Simulation summary

[r2SCAN] CeS3Sc [Cmcm, No. 63]: field gradient Vzz (Sc) = -1.78 ×10²¹ V/m², field gradient's asymmetry (Sc) = 0.41, quadrupole coupling size (Sc) = 9.49 MHz, highest NQR line (Sc) = 2.00 MHz
[r2SCAN] GaIr5Sc6 [Immm, No. 71]: states at Fermi level with spin-orbit coupling = 0.17 per eV per atom